Computed values

r2SCAN+rVV10 predicts that a freestanding (010)-oriented Hf0.5Zr0.5O2 thin film 7 cation layers thick, cut from the ferroelectric orthorhombic Pca2_1 phase (P ∥ c, alternating Hf/Zr planes, unpassivated) (remark: not checked against measurements) has an average Bader charge on the cations of cation plane 7, counting from the surface of higher vacuum energy of 2.57 e. PBEsol on r2SCAN geometries predicts that vacancy-assisted tungsten migration in cubic ZrN (Fm-3m) (substitutional on the Zr site, paired with V_Zr) (remark: the same calculation in r2SCAN missed its lab check) has an Ea for diffusion at constant cv of 3.93 eV. ωB97M-V/SMD//B3LYP-D4 predicts that the first intermediate in the aqueous cleavage of the Si-N bond of Si(NH2)2F-NHSiH3 (a cluster model of silicon nitride) by HF with H3O⁺ (3 further explicit waters, etchant at 1 mol/L, its parts already together, associative path; at this point: adduct) has a Si-N Wiberg bond order (bond to the leaving group) of 0.84, a central Si atomic charge (IAO) of 1.90 e and a net atomic charge of the leaving N from IAO population analysis of -1.18 e. r2SCAN+rVV10 predicts that the reaction Si-N + NH3 → Si-NH2 + H-N of one molecule with one Si-N bond in amorphous-phase Hf2Si2O5N2 (at one 1.78 Å bond picked for a low transition state and for a low product, with the attacked Si bonded to 3 O and 1 N, and the leaving N to 3 Si at angles of 116° and 120° to the bond) (remark: not checked against measurements; a learned potential made the glass; the search is unsure in glasses with a metal) has an encounter complex energy relative to the infinitely separated molecule and glass of -0.17 eV. transition-state theory on r2SCAN+rVV10 (no better than guessing on published processes) gives the initial uptake of bis(ethylcyclopentadienyl)ruthenium after the inhibitor methanesulfonic acid (100 Pa; a layer with a one-molecule gap in each cell wherever it stays, which leaves SiOCH with none) on bare Cu(111) versus methylated amorphous SiO2 (a model of SiOCH), with 2.8 Si-CH3 and 1.4 OH per nm² (precursor supplied at 10 Pa) (remark: this method missed its lab check on sticking probabilities; first steps on ideal surfaces, not a film's selectivity; one patch of a glass that a learned potential made; the limits are for a further step that takes 1 s or no time; the slab may have a lower form; this approach missed its lab check on selectivity; uptake on Cu(111) is rough; uptake on SiOCH may be too high) a lower bound on the base-10 logarithm of the uptake rate on Cu(111) relative to SiOCH at 150 °C of 4.5 and an upper end of the range of log10(rate on Cu(111) / rate on SiOCH) for uptake at 150 °C of 8.4. r2SCAN ΔSCF gives the point defect Au_{i} in monoclinic HfO2 (charge +1, atom: Au with 6 O at 2.07 to 2.60 Å and 4 Hf at 2.65 to 2.83 Å, part of the defect) (remark: such values missed their lab check, which had only other elements; the frozen core may make Au's shifts too large) an Au 4f BE shift referenced to the gold-on-hafnium defect with charge -3 of 1.78 eV, an Au 4f initial-state CLS vs. Au_Hf (q = -3) of 1.85 eV and an Au 4f XPS shift due to final-state effects (referenced to gold substituting for hafnium in the -3 charge state) of -0.07 eV. DD-PBE0 on HSE06 geometries gives N on O's site in cubic Y2O3 (Ia-3) (charge 0, spin 1/2, about C1 symmetry, nucleus: O with 4 Y at 2.25 to 2.34 Å, 2.95 Å from the atom with the most spin) an isotropic ¹⁷O HFCC of -3.28 MHz, a ¹⁷O anisotropic hfi parameter (A∥ − a)/2 of -2.87 MHz, a CQ(¹⁷O) of -0.61 MHz and a N↑ − N↓ in the atom's Voronoi cell of 0.015 electrons. B2GP-PLYP-D3(BJ)//ωB97X-D3(BJ) predicts that the gas-phase dissociative electron attachment e⁻ + SnMe3Et → SnMe3⁻ + C2H5 (remark: not checked against measurements) has a thermochemical threshold at 0 K of 1.20 eV.